a free-standing (010) film of 6 cation layers cut from monoclinic (P21/c) HfO2, with 1 × (O replaced by NH) on each face per 26 Å² cell by one-shot HSE06 on r2SCAN+rVV10 orbitals and geometries (remark: not checked against measurements; sensitive to the arrangement of H; the k-mesh can miss a band edge) → electron affinity from the bulk CBM, averaged over both surfaces 2.08 eV
trisilylamine adsorbed on Si0.5Ge0.5(100)-(2×1), with one Cl on each dimer atom, coverage 0.82 per nm², reacted: split into Si3NH8Cl (with Cl from the surface, unbound) and H (on Ge), 1 Si-H bond opened by RPBE-D3//r2SCAN+rVV10 (remark: not checked against measurements; one random arrangement of the alloy; other products may be lower) → energy change on reactive adsorption of the gas-phase molecule (negative if exothermic) -0.76 eV
threefold-coordinated N with a dangling bond (bonded to two Si and one Ga) near Si$_3$N$_4$/GaN interfaces on polar GaN faces, 1.3 Å into the amorphous Si3N4 from interface 1, the Ga face, (0001), of GaN against Si3N4, total charge 0, reaction: N-H + H′2 → N-H′ + HH′ by HISS (remark: one path at one site in one model; an end point may not be fully relaxed; the path dips below its end; not checked against measurements) → reaction energy 0.00 eV
P63mc phase of ZnO incorporating 1.2×10²¹ Sr atoms per cm³ in place of 2.78% of its Zn atoms, without spin-orbit coupling, periodic arrangement of neutral dopant atoms, undoped bulk r2SCAN cell dimensions by LAK on r2SCAN geometries (remark: not checked against measurements) → number of delocalized host-band carriers per dopant atom 0.00
Ta (space group Im-3m), randomly placed interstitial B atoms, 12.0 per 100 lattice sites by PBEsol → atomic RMSD from ideal lattice sites 0.26 Å, largest principal strain against the perfect crystal at equal volume (in any cell, uncertain by up to 2 points) 2.3 %, average number of tantalum atoms coordinating an interstitial 6
Au2Be (space group I4/mmm), (110) top surface, current in that plane and perpendicular to [1-10], single crystal with fully diffuse surfaces by r2SCAN + a Boltzmann size-effect model (remark: not checked against measurements; its bulk resistivity comes from a calculation that missed its lab check) → 295 K resistivity of a 5 nm-thick film 14.1 μΩ-cm, 295 K resistivity of a 10 nm-thick film 11.4 μΩ-cm, 295 K resistivity of a 20 nm-thick film 9.82 μΩ-cm
In-Ga-O in the amorphous phase (In:Ga at. ratio 1:5), Ga atom (bonded to 4 O; 3.99 Å from the defect) at interstitial H (charge -1; as a hydroxyl; nearest metals Ga at 2.6 Å, Ga at 2.6 Å, In at 2.8 Å, Ga at 3.1 Å and Ga at 3.1 Å) by r2SCAN (remark: such values missed their lab check; a learned potential made the glass; metals trap two of the electrons, and in HSE06 such forms are almost never as stable as charge +1) → C_Q (e²qQ/h) of ⁷¹Ga 16.3 MHz, electric field gradient asymmetry parameter 0.66
bare Mo(110), B atom (in B2H5; bonded to 3 H and B, and to 2 Mo of the surface) of reacted B2H6 (split into B2H5 (on Mo) and H (on Mo)), coverage 0.89 per nm² by RPBE ΔSCF on r2SCAN+rVV10 geometries (remark: not checked against measurements; other products may be lower) → work-function-corrected B 1s BE shift (adsorbate-free surface Φ added) relative to B bonded to 4 H and B in gas-phase B$_2$H$_6$ -3.64 eV
the gas-phase reaction TiCp(NMe2)3 + H2O → TiCp(NMe2)2(OH) + HNMe2 by ωB97M(2)//PBE0-D3(BJ) (remark: not checked against measurements; the barrier from the reactants' complex may be much higher) → ΔH‡ (298 K), one step, relative to separated reactants 23.3 kJ mol⁻¹
gas-phase dissociation Ta(NtBu)F → TaF + NtBu by B2GP-PLYP-D3(BJ)//ωB97X-D3(BJ) (remark: not checked against measurements; spin-contaminated) → BDE(0 K) 6.23 eV
β-Si3N4(10-10) with 4.5 NH2 and 4.5 NH per nm², Cl atom (in Cl3Hf; bonded to Hf; accepting an H bond from N; one of 2 alike) of the adsorbed product of the step N-H* + HfCl4 → N-HfCl3* + HCl, coverage 0.76 per nm² by PBEsol ΔSCF on r2SCAN+rVV10 geometries (remark: not checked against measurements; the product may have lower forms) → Cl 2p3/2 core-electron binding energy shift (ΔCEBE) relative to Cl bound to Hf in an isolated HfCl$_4$ molecule -3.13 eV
amorphous In-Ga-Zn-O (In:Ga:Zn = 1:3:6), O atom (bonded to 1 Ga and 3 Zn; 3.24 Å from the defect) at an O vacancy (charge 0; the missing O was bonded to 1 Ga and 3 Zn; nearest metals Zn at 1.4 Å, Zn at 1.6 Å, Zn at 2.0 Å, Ga at 2.5 Å and Zn at 2.9 Å) by r2SCAN (remark: such values missed their lab check; a learned potential made the glass) → oxygen-17 quadrupolar coupling C_Q -4.94 MHz, electric field gradient asymmetry parameter 0.47
OH-terminated α-cristobalite SiO$_2$(101) with 4.9 single Si-OH groups per nm², band of the symmetric C-H stretch of CH2 bonded to C and Si (one mode per cell) at the reacting site after the step O-H* + Si(nPr)(OMe)3 → O-Si(nPr)(OMe)2* + MeOH, in-plane cell area of 1.6 nm² by PBEsol (remark: not checked against measurements; the product may have lower forms; rough, from few k-points) → in-plane IR intensity per cell (x + y) 4.5 km/mol
In-Ga-O in the amorphous phase (In:Ga at. ratio 1:1), In atom (bonded to 6 O; 3.47 Å from the defect) at interstitial H (charge -1; as H on metal; nearest metals In at 1.8 Å, Ga at 2.3 Å, Ga at 2.9 Å, In at 3.0 Å and Ga at 3.2 Å) by r2SCAN (remark: not checked against measurements; a learned potential made the glass; usually not the lowest form at this charge; without the cell's charged background, about 0.2 eV higher per unit of positive charge; with the core hole its sign may differ) → In 1s XPS binding energy shift (initial-state approximation) referenced to the mean of all In sites in the defect-free film -0.58 eV, defect-induced initial-state shift in the In 1s binding energy of the same atom -0.08 eV
layered hexagonal (held flat) GaN with Hf on 6.25% of the cation sites and compensating vacancies on 2.08% of the cation sites, stress-free, one quasi-random Ga44Hf3N48 cell by r2SCAN+rVV10 → average effective coordination number of Ga 3.5, mean bond length of gallium atoms 1.937 Å, average effective coordination number of Hf 4.5, mean bond length of hafnium atoms 2.073 Å, average effective coordination number of N 3.5, mean bond length of nitrogen atoms 1.945 Å
cleavage of adsorbed SiH$_3$OC(CF$_3$)(CHC(CF$_3$)(O)) into surface-bound hexafluoroacetylacetonate and SiH$_3$ on the (211) face of iridium, hfac: hexafluoroacetylacetonate by optB88-vdW//rev-vdW-DF2 (remark: the same calculation in rev-vdW-DF2 missed its lab check; it probably has a faster way to split; only an estimate, as no saddle converged; a reactant or product has no intact minimum; further bonds break past the saddle) → activation energy from the adsorbed reactant 0.38 eV, transition-state level on the energy profile, with the gas-phase reactant as zero -2.35 eV
amorphous In-Ga oxide (In:Ga = 1:2), O atom (bonded to 3 Ga; 2.31 Å from the defect) at an O vacancy holding one H (charge -1; as H on metal; the missing O was bonded to 4 Ga; nearest metals Ga at 1.7 Å, Ga at 2.0 Å, Ga at 2.2 Å, Ga at 2.2 Å and Ga at 3.3 Å) by LAK on r2SCAN geometries (remark: such values missed their lab check; a learned potential made the glass; it may ionize in a larger cell; metals trap two of the electrons, and in HSE06 such forms are almost never as stable as charge +1) → oxygen-17 quadrupolar coupling C_Q 4.59 MHz
amorphous In-Ga-Zn-O (In:Ga:Zn = 3:1:1), O atom (neighbours Zn at 1.86 Å (which has 3 O), Zn at 1.93 Å (4 O), Zn at 1.94 Å (4 O); 3.38 Å from the defect) at an O vacancy holding one H (charge -1; as H on metal; the missing O was bonded to 2 In and 1 Zn; nearest metals Ga at 1.1 Å, Zn at 1.8 Å, Zn at 2.0 Å, In at 3.3 Å and Zn at 3.4 Å) by LAK ΔSCF on r2SCAN geometries (remark: not checked against measurements; a learned potential made the glass; it may ionize in a larger cell; metals trap two of the electrons, and in HSE06 such forms are almost never as stable as charge +1; without the cell's charged background, about 0.2 eV higher per unit of positive charge) → O 1s core-level binding energy shift relative to the O average in the defect-free film -0.60 eV
the aqueous cleavage of the Ga-As bond of Ga(OH)2(H2O)-AsH2 (a cluster model of GaAs) by HF2⁻, 3 further explicit waters, etchant at 1 mol/L, a path on which the metal first binds the new group by ωB97M-V/C-PCM//B3LYP-D4 (remark: this method missed its lab check; the metal has fewer neighbors than in many solids, so may react far more easily than its film; the metal may hold too few waters; ωB97M-V's barriers on metals are below measured ones) → Gibbs energy of activation at 25 °C taken as the largest increase from the reactants or any preceding minimum on or off the reaction path 107.1 kJ mol⁻¹, base-10 logarithm of the per-bond Eyring rate in s⁻¹ at 25 °C and an etchant concentration of 1 mol L⁻¹ -6.0
one-OH-one-H-per-dimer Si(100)-(2×1) with all OH on the same side of the row, etch step (*Si)2(*SiH)Si(OH) + HCl(g) → (*Si)(*SiH)SiCl(OH) + *SiH (HCl breaking the Si-Si back bond), surface area of 1.18 nm² per cell by r2SCAN+rVV10 → silicon-chlorine distance in the transition-state geometry, for the bond that forms 2.11 Å, silicon-hydrogen distance in the transition-state geometry, for the bond that forms 1.87 Å, Cl-H separation at the saddle point (bond broken in the reaction) 2.44 Å, r‡(Si-Si), bond cleaved in the reaction 3.32 Å, lower bound on the imaginary frequency of the transition state 1358 cm⁻¹
gaseous CHClI2, name: chlorodiiodomethane by binary-encounter-Bethe (BEB) theory on Hartree-Fock orbitals with an ωB97M-V threshold (remark: not checked against measurements) → σ$_{ion}$ (total, electron impact, 70 eV) 15.2 Å², σ$_{ion}$ (total, electron impact, 100 eV) 14.1 Å², σ$_{ion}$ (total, electron impact, 200 eV) 10.5 Å², σ$_{ion}$ (total, electron impact, 500 eV) 5.84 Å², σ$_{ion}$ (total, electron impact, 1000 eV) 3.46 Å²
hydroxylated m-ZrO$_2$ ($\bar{1}$11) surface, bridging OH density 4.5 nm⁻², following replacement of 4.5 OH nm⁻² by Cl, surface area of 1.33 nm² per cell by r2SCAN+rVV10 (remark: from a provisional projection) → initial-state average ICOHP of the back bonds to O left unbroken, for surface Zr that gains 1 added Cl neighbors -3.95 eV, post-modification mean ICOHP of surviving back bonds to O at surface Zr bonded to 1 added Cl -4.01 eV
gaseous Fe(CO)4(SMe2), name: tetracarbonyl(dimethyl sulfide)iron by ωB97M-V//ωB97X-D3(BJ) (remark: not checked against measurements; the double hybrid and the other functionals disagree) → IE_v 7.33 eV, AIE 6.46 eV, AEA to a weakly bound anionic complex of fragments 1.14 eV
aqueous cleavage of the As-O bond of As(OH)2-OAs(OH)2 (a cluster model of the native oxide of a III-V compound of As) by H3PO4, direct reaction in 1 M etchant without forming an adduct, 3 extra explicit solvent waters by ωB97M-V/SMD//B3LYP-D4 (remark: this method missed its lab check) → Gibbs energy of activation at 25 °C taken as the largest increase from the reactants or any preceding minimum 59.5 kJ mol⁻¹, base-10 logarithm of the per-bond Eyring rate in s⁻¹ at 25 °C and an etchant concentration of 1 mol L⁻¹ 2.4, dilute-limit log k at 25 °C (k = second-order Eyring rate constant per bond in M⁻¹ s⁻¹) 2.4